Computed values

Q: What does PBE give for tungsten mononitride in No. 186?
A: The density of states within about 0.4 eV of the Fermi level is 0.657 states/eV per atom.

Task: estimate the revPBE result for rock-salt calcium telluride (110) in No. 225 (11.1 Å slab) (remark: doubtful: it includes the strain energy of another functional's geometry).
Answer: surface energy 0.5 J/m²